[r2SCAN on r2SCAN+rVV10 geometries] amorphous HfO2 with 6.7 OH per nm², surface Hf atom (bonded to 7 O; 3.1 Å below the adsorbate-free surface's top heavy atom) beside intact adsorbed TiF4, coverage 0.84 per nm² (remark: one small patch, and a learned potential made the glass; partly dissociated, with a bond stretched by over 18%; a bond of the surface opens): Q_Bader of Hf (ground state) = 2.70 e, Q_Bader of Hf (final state, incl. core-hole charge) = 2.85 e
[optB88-vdW//rev-vdW-DF2] reaction Co(acac)2* → Co(CH3C(O)CHC(CH2)O)(acac)* + H* on Co/Si-terminated CoSi(100) precovered with 6.4 Cl per nm², 1.56 nm² cell, acac: acetylacetonate (remark: the same calculation in rev-vdW-DF2 missed its lab check on clean surfaces' barriers): activation barrier relative to the adsorbed reactant = 1.69 eV
[r²SCAN] GaSb (F-43m) with Zn on 1.56% of the Ga sites (2.7×10²⁰ cm⁻³), periodic array of neutral dopants, at the undoped r2SCAN+rVV10 lattice, no spin-orbit coupling (remark: not checked against measurements): rigid-band Fermi energy measured downward from the valence band edge of the dopant-free host at matched hole density = 0.163 eV, density of states at the Fermi energy for a rigid-band model of the pristine host with equal hole density = 2.6e+21 per eV per cm³
[r2SCAN+rVV10] Pb_1 on W(100) (remark: the slab's magnetism may be an artefact): energy change on swapping places with a surface atom = 1.274 eV
[transition-state theory on rev-vdW-DF2//r2SCAN+rVV10] hydroxylated cubic bixbyite In2O3(111) with 3.4 bridging OH groups per nm², reaction O-H* + Ta(NMe2)5 → O-Ta(NMe2)4* + HNMe2 (first ligand exchange), 1.78 nm² cell (remark: r2SCAN+rVV10 missed its lab check on barriers; a barrierless path may exist): log10 of the rate constant in s⁻¹ from the adsorbed state at 100 °C = 10.5, log10 of the rate constant in s⁻¹ from the adsorbed state at 200 °C = 10.9, log10 of the rate constant in s⁻¹ from the adsorbed state at 300 °C = 11.1, log10 of the rate constant in s⁻¹ from the adsorbed state at 400 °C = 11.3
[HSE06 on r2SCAN geometries] amorphous In-Ga-O with In:Ga = 2:1, O atom (bonded to 4 In at 2.10 to 2.25 Å), defect-free, quenched sample 6 (remark: such values missed their lab check; a learned potential made the glass): ¹⁷O quadrupolar coupling constant C_Q = 1.93 MHz
[PBE0-D3(BJ)/SMD//B3LYP-D4 with no outer waters] aqueous conversion of [Zr(C3H2O4)2(OH)(H2O)2]⁻ (pentagonal bipyramidal, singlet, ligand bound by 4 carboxyl O) to [Zr(C3H2O4)2(OH)(H2O)]⁻ (octahedral, singlet, ligand bound by 4 carboxyl O), balanced by liquid water; ligand, in any protonation state: malonate (remark: not checked against measurements): ΔG⦵ at 25 °C = -8.8 kJ/mol
[r2SCAN ΔSCF on r2SCAN+rVV10 geometries] pristine p(2×2)-reconstructed Ge(100) with buckled dimers, C atom (in C4H10N; bonded to 2 H, N and C; one of 2 alike) of the adsorbed product of the step SiH2(NEt2)2 → SiH2(NEt2)* + NEt2*, coverage 0.78 per nm² (remark: its lab check passed, but had no case like this; the product may have lower forms): C 1s core ionization energy (relative to the vacuum level of the surface with no adsorbate, calibrated using one experimental peak) = 290.17 eV
[r2SCAN ΔSCF on r2SCAN+rVV10 geometries] clean Cu(111) surface, C atom (bonded to 2 H, N and C; one of 4 alike) of intact adsorbed Zr(NEtMe)4, coverage 0.67 per nm² (remark: not checked against measurements): core-level C 1s binding-energy shift (relative to C bonded to 2 H, N and C in gaseous Zr(NEtMe)4, after adding the adsorbate-free surface's work function) = -0.34 eV, initial-state part of the C 1s shift (relative to C bonded to 2 H, N and C in gaseous Zr(NEtMe)4, after adding the adsorbate-free surface's work function) = 1.45 eV, final-state (screening) part of the C 1s shift (relative to C bonded to 2 H, N and C in gaseous Zr(NEtMe)4, after adding the adsorbate-free surface's work function) = -1.79 eV
[DD-PBE0 on HSE06 geometries] sapphire (aluminum oxide), tantalum substitutional on aluminum, charge +1, spin 1/2, about C1 symmetry, nucleus: O with 3 Al at 1.85 to 1.99 Å and 1 Ta at 2.01 Å, 2.01 Å from the atom with the most spin: ¹⁷O Fermi contact term = -0.09 MHz, anisotropic ¹⁷O hyperfine coupling constant b (A∥ = a + 2b) = -7.39 MHz, ¹⁷O nuclear quadrupole coupling e²Qq/h = 2.65 MHz, net spin within the atom's Voronoi cell = 0.067 electrons
[r2SCAN-D4//ωB97X-D3(BJ)] gas-phase dissociation BMe2(dmae) → BMe2 + dmae, dmae: 2-dimethylaminoethoxo (remark: not checked against measurements): bond dissociation energy at 0 K = 5.34 eV
[r²SCAN] amorphous mixed oxide of indium, gallium and zinc in the atomic proportions 2:1:3, O atom (bonded to 1 Ga and 3 Zn at 1.84 to 2.15 Å), defect-free, quenched sample 6 (remark: such values missed their lab check; a learned potential made the glass): ¹⁷O quadrupolar coupling constant C_Q = -3.12 MHz, asymmetry parameter η of the electric field gradient tensor = 0.38